With r2SCAN ΔSCF on r2SCAN+rVV10 geometries, we obtain for a surface Hf atom (bonded to 3 O and 4 F, and to S of the adsorbate; 2.1 Å below the adsorbate-free surface's top heavy atom) beside intact adsorbed EtSH on fluorinated ($\bar{1}$11) face of monoclinic-phase HfO$_{2}$ carrying 18.3 fluorine atoms per square nanometer (θ = 0.76 nm⁻²) (remark: its lab check passed, but had no case like this; the surface is metastable, as it has a lower form; a bond of the surface opens; less sure for a transition metal in a compound) a XPS chemical shift of Hf 4f7/2 from the substrate component of 0.84 eV, a Hf 4f7/2 BE shift from the substrate line (initial-state part only) of 0.76 eV and a Hf 4f7/2 XPS shift due to final-state effects, measured from the substrate's own peak of 0.08 eV.